strontium scandium niobium telluride Sr5Sc2Nb3Te5 [I4/mmm, no. 139]; DFT (PBEsol); shear modulus G 22 GPa; E 57 GPa
Cs2MgAu9 [Pmm2]; DFT (PBEsol); shear modulus G 18 GPa; E 50 GPa
Nd-Er-Pt compound Nd5Er9Pt6 [Cm, no. 8]; DFT (r2SCAN); shear modulus G 17 GPa; E 46 GPa
full-Heusler Pd2ScSn; DFT (r2SCAN); shear modulus G 38 GPa; E 105 GPa
K2Br [P63/mmc]; r2SCAN+rVV10; shear modulus G 3 GPa; E 8 GPa
Al2MgSb4Si [I-4, no. 82]; r2SCAN+rVV10; shear modulus G 27 GPa; E 69 GPa
titanium niobium nitride Ti4NbN5 [I4/mmm, no. 139]; DFT (r2SCAN); shear modulus G 190 GPa; E 472 GPa
strontium hafnium nitride SrHfN2 [P4/nmm, no. 129]; DFT (r2SCAN); shear modulus G 47 GPa; E 126 GPa
scandium silicide Sc2Si [Pnma, no. 62]; DFT (r2SCAN); shear modulus G 49 GPa; E 122 GPa
dysprosium tantalum oxide DyTaO4 [P2/c, no. 13]; DFT (r2SCAN); shear modulus G 79 GPa; E 204 GPa; vs experiment: DyTaO4 (phase not stated): Young's modulus 135.45 GPa
thallium silver fluoride TlAg3F6 [P2_1/c, no. 14]; r2SCAN+rVV10; shear modulus G 9 GPa; E 26 GPa
barium yttrium technetium oxide Ba2YTcO6 [Fm-3m, no. 225]; DFT (r2SCAN); shear modulus G 70 GPa; E 183 GPa
AlAs2LiSeSr2 [P2/m, no. 10]; DFT (r2SCAN); shear modulus G 36 GPa; E 87 GPa
BNaO4Si [Cc, no. 9]; DFT (r2SCAN); shear modulus G 71 GPa; E 169 GPa
magnesium gold iodide MgAu2I4 [P2/m, no. 10]; DFT (r2SCAN); shear modulus G 4 GPa; E 11 GPa
cesium titanium oxide CsTi3O6 [Cmcm, no. 63]; DFT (r2SCAN); shear modulus G 30 GPa; E 79 GPa
hafnium telluride HfTe4 [P4/mcc, no. 124]; r2SCAN+rVV10; shear modulus G 25 GPa; E 60 GPa
CsMn6Ge2 [P4/mmm]; DFT (r2SCAN); shear modulus G 24 GPa; E 58 GPa
cesium nickel copper phosphide Cs2Ni2Cu4P5 [I4/mmm, no. 139]; DFT (PBEsol); shear modulus G 29 GPa; E 74 GPa
potassium nickel oxide KNiO [Fmmm, no. 69]; DFT (r2SCAN); shear modulus G 15 GPa; E 40 GPa
tetragonal InTe [I4/mcm, no. 140]; r2SCAN+rVV10; shear modulus G 15 GPa; E 38 GPa
ZnV2O4(OH)2 [Pnma]; r2SCAN+U; shear modulus G 51 GPa; E 132 GPa
namansilite (MnNaO6Si2); DFT (r2SCAN); shear modulus G 70 GPa; E 178 GPa
Na2BeSiSe4 [C2]; DFT (r2SCAN); shear modulus G 15 GPa; E 39 GPa
Ba6Ga2O12Te [Fmmm, no. 69]; r2SCAN+rVV10; shear modulus G 41 GPa; E 108 GPa
lutetium zirconium nitride Lu7Zr8N16 [R-3m, no. 166]; DFT (PBEsol); shear modulus G 141 GPa; E 345 GPa
Zr-Zn-Al compound ZrZnAl2 [P4/mmm, no. 123]; DFT (r2SCAN); shear modulus G 86 GPa; E 205 GPa
manganese germanide MnGe [P6_3/mmc, no. 194]; DFT (r2SCAN); shear modulus G 42 GPa; E 110 GPa
hexagonal ZrP [P63/mmc]; DFT (r2SCAN); shear modulus G 86 GPa; E 215 GPa
AgCu2S2TaTe2 [P2, no. 3]; DFT (r2SCAN); shear modulus G 19 GPa; E 49 GPa
Cd2ClHHgO3 [C2/m, no. 12]; r2SCAN+rVV10; shear modulus G 13 GPa; E 34 GPa
Mg-Pd-In compound MgPdIn [F-43m, no. 216]; DFT (PBEsol); shear modulus G 19 GPa; E 52 GPa